DFT results

At the r2SCAN level, an O atom (bonded to 3 In and 1 Zn; 3.69 Å from the defect) at interstitial H (charge -1; as a hydroxyl; nearest metals Ga at 2.4 Å, Zn at 2.6 Å, In at 2.8 Å, Ga at 3.1 Å and Zn at 3.3 Å) in glassy InGaZnO₄ (remark: such values missed their lab check; a learned potential made the glass; metals trap two of the electrons, and in HSE06 such forms are almost never as stable as charge +1; includes a lasting rearrangement of the glass) shows a ¹⁷O quadrupole coupling constant (C_Q) of -1.52 MHz and a quadrupolar asymmetry of 0.58.
At the r2SCAN level, an O atom (bonded to 2 In and 1 Zn; 3.23 Å from the defect) at interstitial H (charge -1; as H on metal; nearest metals Zn at 1.7 Å, In at 1.9 Å, Zn at 2.6 Å, Zn at 2.8 Å and Zn at 3.2 Å) in amorphous In-Zn mixed oxide with a molar In-to-Zn ratio of 1:3 (remark: such values missed their lab check; a learned potential made the glass; usually not the lowest form at this charge) shows a ¹⁷O quadrupole coupling constant (C_Q) of 3.30 MHz and a quadrupolar asymmetry of 0.19.
According to r2SCAN, an O atom (bonded to 1 In and 3 Zn; 3.20 Å from the defect) at interstitial H (charge +1; as a hydroxyl; nearest metals Ga at 2.4 Å, In at 2.4 Å, In at 2.7 Å, Zn at 2.8 Å and Zn at 3.0 Å) in amorphous In-Ga-Zn oxide (In:Ga:Zn = 2:1:2) (remark: such values missed their lab check; a learned potential made the glass) has a ¹⁷O quadrupole coupling constant (C_Q) of -2.40 MHz and a quadrupolar asymmetry of 0.55.
At the HSE06 on r2SCAN geometries level, an O atom (bonded to 3 In and 1 Ga at 1.93 to 2.45 Å) in amorphous In-Ga mixed oxide with a molar In-to-Ga ratio of 2:1 (undefected host, quenched structure no. 2) (remark: such values missed their lab check; a learned potential made the glass) shows a ¹⁷O quadrupole coupling constant (C_Q) of 3.61 MHz.
According to HSE06 on r2SCAN geometries, an O atom (bonded to 3 In and 1 Zn; 3.58 Å from the defect) at an O vacancy holding two H (charge 0; as two H on metals; the missing O was bonded to 2 In and 1 Zn; nearest metals In at 2.1 Å, In at 2.1 Å, Zn at 2.2 Å, In at 3.2 Å and Zn at 3.2 Å) in a-In–Ga–Zn–O with cation ratio In:Ga:Zn = 5:1:3 (remark: such values missed their lab check; a learned potential made the glass) has a ¹⁷O quadrupole coupling constant (C_Q) of -1.40 MHz.
At the LAK on r2SCAN geometries level, an O atom (bonded to 4 In; to 3 In without the defect; 2.69 Å from the defect) at interstitial H (charge -1; as H on metal; nearest metals In at 1.8 Å, In at 2.1 Å, In at 3.1 Å, In at 3.5 Å and In at 3.7 Å) in amorphous In-Ga mixed oxide with a molar In-to-Ga ratio of 3:1 (remark: such values missed their lab check; a learned potential made the glass; usually not the lowest form at this charge) shows a ¹⁷O quadrupole coupling constant (C_Q) of 2.35 MHz.
At the HSE06 on r2SCAN geometries level, an O atom (bonded to 3 In and 2 Zn; to 2 In and 2 Zn without the defect; 3.39 Å from the defect) at an O vacancy holding one H (charge +1; as H on metal; the missing O was bonded to 2 In and 1 Zn; nearest metals In at 2.0 Å, Zn at 2.1 Å, In at 2.2 Å, In at 3.1 Å and Zn at 3.7 Å) in amorphous In-Zn mixed oxide with a molar In-to-Zn ratio of 1:1 (remark: such values missed their lab check; a learned potential made the glass; the sign means little, as η is near 1) shows a ¹⁷O quadrupole coupling constant (C_Q) of 1.42 MHz.
At the r2SCAN level, an O atom (bonded to 2 In and 2 Zn; 3.34 Å from the defect) at interstitial H (charge -1; as H on metal; nearest metals Zn at 1.8 Å, In at 1.9 Å, Zn at 3.0 Å, Zn at 3.1 Å and In at 3.2 Å) in a-In–Ga–Zn–O with cation ratio In:Ga:Zn = 4:2:3 (remark: such values missed their lab check; a learned potential made the glass; usually not the lowest form at this charge) shows a ¹⁷O quadrupole coupling constant (C_Q) of 1.84 MHz and a quadrupolar asymmetry of 0.56.
According to r2SCAN, an O atom (bonded to 2 Ga and 1 Zn; 3.93 Å from the defect) at an O vacancy (charge +2; the missing O was bonded to 3 Ga and 1 Zn; nearest metals Ga at 2.1 Å, Ga at 2.3 Å, Ga at 2.8 Å, Zn at 2.9 Å and Ga at 3.1 Å) in amorphous Ga-Zn mixed oxide with a molar Ga-to-Zn ratio of 5:1 (remark: such values missed their lab check; a learned potential made the glass; includes a lasting rearrangement of the glass) has a ¹⁷O quadrupole coupling constant (C_Q) of 5.45 MHz and a quadrupolar asymmetry of 0.68.
At the LAK on r2SCAN geometries level, an O atom (bonded to 2 In and 2 Zn; 2.09 Å from the defect) at an O vacancy holding one H (charge -1; as H on metal; the missing O was bonded to 2 In and 2 Zn; nearest metals Zn at 1.8 Å, In at 2.0 Å, Zn at 2.3 Å, In at 2.7 Å and In at 3.7 Å) in a-In–Ga–Zn–O with cation ratio In:Ga:Zn = 5:1:6 (remark: such values missed their lab check; a learned potential made the glass; it may ionize in a larger cell; metals trap two of the electrons, and in HSE06 such forms are almost never as stable as charge +1) shows a ¹⁷O quadrupole coupling constant (C_Q) of 2.51 MHz.
At the r2SCAN with semicore states level, an O atom (bonded to 3 Ga at 1.91 to 1.95 Å) in glassy Ga₂O₃ (undefected host, quenched structure no. 3) (remark: such values missed their lab check; a learned potential made the glass; the sign means little, as η is near 1) shows a ¹⁷O quadrupole coupling constant (C_Q) of 4.10 MHz.
According to LAK on r2SCAN geometries, an O atom (bonded to 4 In; 2.63 Å from the defect) at an O vacancy (charge +2; the missing O was bonded to 4 In; nearest metals In at 2.3 Å, In at 2.4 Å, In at 2.4 Å, In at 2.8 Å and In at 3.4 Å) in a-In–Ga–Zn–O with cation ratio In:Ga:Zn = 10:1:1 (remark: such values missed their lab check; a learned potential made the glass) has a ¹⁷O quadrupole coupling constant (C_Q) of 3.60 MHz.
At the HSE06 on r2SCAN geometries level, an O atom (bonded to 1 In and 2 Ga; 3.45 Å from the defect) at an O vacancy (charge +2; the missing O was bonded to 2 In, 1 Ga and 1 Zn; nearest metals Ga at 2.1 Å, In at 2.3 Å, Zn at 2.5 Å, In at 2.7 Å and Ga at 3.6 Å) in a-In–Ga–Zn–O with cation ratio In:Ga:Zn = 1:3:2 (remark: such values missed their lab check; a learned potential made the glass; includes a lasting rearrangement of the glass) shows a ¹⁷O quadrupole coupling constant (C_Q) of 5.41 MHz.
According to LAK on r2SCAN geometries, an O atom (bonded to 2 Ga and 1 Zn; 2.84 Å from the defect) at interstitial H (charge +1; as a hydroxyl; nearest metals Zn at 2.4 Å, Zn at 2.5 Å, Zn at 2.7 Å, Ga at 3.1 Å and Ga at 3.1 Å) in a-In–Ga–Zn–O with cation ratio In:Ga:Zn = 1:2:1 (remark: such values missed their lab check; a learned potential made the glass) has a ¹⁷O quadrupole coupling constant (C_Q) of 4.58 MHz.
According to HSE06 on r2SCAN geometries, an O atom (bonded to 2 In and 1 Ga; 3.23 Å from the defect) at interstitial H (charge -1; as a hydroxyl; nearest metals In at 2.5 Å, Zn at 2.6 Å, In at 2.7 Å, In at 2.7 Å and In at 3.0 Å) in a-In–Ga–Zn–O with cation ratio In:Ga:Zn = 4:1:1 (remark: such values missed their lab check; a learned potential made the glass; it may ionize in a larger cell; metals trap two of the electrons, and in HSE06 such forms are almost never as stable as charge +1) has a ¹⁷O quadrupole coupling constant (C_Q) of 3.78 MHz.
According to HSE06 on r2SCAN geometries, an O atom (bonded to 2 Ga and 1 Zn at 1.84 to 2.01 Å) in amorphous Ga-Zn mixed oxide with a molar Ga-to-Zn ratio of 2:1 (undefected host, quenched structure no. 2) (remark: such values missed their lab check; a learned potential made the glass) has a ¹⁷O quadrupole coupling constant (C_Q) of 5.60 MHz.
According to r2SCAN with semicore states, an O atom (bonded to 1 Ga and 3 Zn at 1.86 to 2.02 Å) in amorphous In-Ga-Zn oxide (In:Ga:Zn = 3:1:2) (defect-free, quenched sample 5) (remark: such values missed their lab check; a learned potential made the glass) has a ¹⁷O quadrupole coupling constant (C_Q) of -2.30 MHz.
According to LAK on r2SCAN geometries, an O atom (bonded to 2 Ga and 2 Zn; 3.34 Å from the defect) at interstitial H (charge -1; as H on metal; nearest metals Zn at 1.7 Å, In at 1.9 Å, Zn at 2.3 Å, Zn at 2.9 Å and Ga at 3.1 Å) in amorphous In-Ga-Zn oxide (In:Ga:Zn = 1:1:2) (remark: such values missed their lab check; a learned potential made the glass; usually not the lowest form at this charge; includes a lasting rearrangement of the glass) has a ¹⁷O quadrupole coupling constant (C_Q) of 2.47 MHz.
According to LAK on r2SCAN geometries, an O atom (bonded to 3 In at 2.08 to 2.13 Å) in a-In–Ga–Zn–O with cation ratio In:Ga:Zn = 2:2:1 (undefected host, quenched structure no. 1) (remark: such values missed their lab check; a learned potential made the glass) has a ¹⁷O quadrupole coupling constant (C_Q) of 4.78 MHz.
At the r2SCAN level, an O atom (bonded to 3 In and 1 Zn; 2.37 Å from the defect) at an O vacancy holding two H (charge 0; as two H on metals; the missing O was bonded to 4 In; nearest metals In at 2.3 Å, In at 2.6 Å, In at 2.6 Å, In at 2.8 Å and Zn at 3.0 Å) in amorphous In-Zn oxide (In:Zn = 1:2) (remark: such values missed their lab check; a learned potential made the glass) shows a ¹⁷O quadrupole coupling constant (C_Q) of 2.92 MHz and a quadrupolar asymmetry of 0.28.
At the HSE06 on r2SCAN geometries level, an O atom (bonded to 2 In and 1 Ga; 2.92 Å from the defect) at interstitial H (charge -1; as H on metal; nearest metals Ga at 1.8 Å, In at 2.1 Å, Zn at 2.6 Å, Zn at 2.7 Å and In at 3.0 Å) in amorphous In-Ga-Zn oxide (In:Ga:Zn = 2:1:1) (remark: such values missed their lab check; a learned potential made the glass; usually not the lowest form at this charge) shows a ¹⁷O quadrupole coupling constant (C_Q) of 4.17 MHz.
According to LAK on r2SCAN geometries, an O atom (bonded to 1 In, 1 Ga and 1 Zn; 2.91 Å from the defect) at an O vacancy (charge 0; the missing O was bonded to 2 In, 1 Ga and 1 Zn; nearest metals In at 1.9 Å, In at 2.2 Å, Ga at 2.4 Å, Zn at 3.0 Å and Zn at 3.4 Å) in a-In–Ga–Zn–O with cation ratio In:Ga:Zn = 2:1:3 (remark: such values missed their lab check; a learned potential made the glass; includes a lasting rearrangement of the glass) has a ¹⁷O quadrupole coupling constant (C_Q) of -1.85 MHz.
According to LAK on r2SCAN geometries, an O atom (bonded to 3 In and 1 Zn; 2.96 Å from the defect) at an O vacancy holding one H (charge +1; as H on metal; the missing O was bonded to 1 In and 2 Ga; nearest metals Ga at 2.0 Å, In at 2.0 Å, Ga at 2.4 Å, Ga at 3.5 Å and Zn at 3.5 Å) in a-In–Ga–Zn–O with cation ratio In:Ga:Zn = 2:3:1 (remark: such values missed their lab check; a learned potential made the glass) has a ¹⁷O quadrupole coupling constant (C_Q) of 1.12 MHz.